Simulation summary

| compound | system | method | remark | theoretical mean energy of the majority-spin N p level in the gap (above the valence band edge) [eV] | theoretical bottom of the majority-spin N p level in the gap (above the valence band edge) [eV] | theoretical top of the majority-spin N p level in the gap (above the valence band edge) [eV] | majority-spin N p gap-state occupancy [%] | share on N of the majority-spin N p level in the gap [%] |
|---|---|---|---|---|---|---|---|---|
| 3C-SiC (F-43m) containing 1.5×10²¹ cm⁻³ of substitutional N_Si (3.12% of the Si sublattice) | periodic array of neutral dopants, at the undoped r2SCAN lattice, site symmetry 3m, no spin-orbit coupling | LAK on r2SCAN geometries | not checked against measurements; the valence band edge is ill-defined | 1.12 | 0.93 | 1.25 | 100 | 36 |